Computed values

At the r²SCAN level, CuLiBa$_2$As$_2$ (Amm2) (superlattice, 2/2 stacking) shows a mean distance from Li to its 4 nearest neighbours of 2.450 Å. According to GGA-PBEsol, CuLiGeSe$_3$ (P1) (superlattice, 1/1 stacking) has a mean distance from Li to its 4 nearest neighbours of 2.484 Å.